First-principles data

MgAuGa (space group P-62m), temperature: 800 | PET-MAD, by classical dynamics | linear thermal expansivity α averaged over 300–800 K in MD with a foundation potential 23.8 ppm/K